Formula  Space group  Case  Theory  Result
Sr₂CuO₃  Immm  neutral missing oxygen atom (v_O) (next to 2 Cu), 30-atom simulation cell  GGA-PBE  density of states within about 0.4 eV of the Fermi energy 0.145 states/eV per atom
tetragonal perovskite PbVO₃  -  neutral missing oxygen atom (Va_O) (1-fold site), 30-atom simulation cell  GGA-PBEsol  density of states within about 0.4 eV of the Fermi energy 0.411 states/eV per atom; spin polarization P close to the Fermi level 83.37 %; total magnetization of the cell 7.827 Bohr magnetons
Sn₆Ge₃Si₅  Cm  substitutional antimony impurity at the tin site (Sb_Sn) (site 2 of 6), 16.7% Sb substitution  PBE+D3(BJ)+SOC  density of states within about 0.4 eV of the Fermi energy 0.245 states/eV per atom
NbWS₂Se₂  P6̄m2  substitutional vanadium impurity at the niobium site, 1/4 substitution  PBE+D3(BJ)  density of states within about 0.4 eV of the Fermi energy 0.363 states/eV per atom; spin polarization P close to the Fermi level -4.25 %; total magnetization of the cell 1.872 Bohr magnetons; largest on-site spin moment 0.839 Bohr magnetons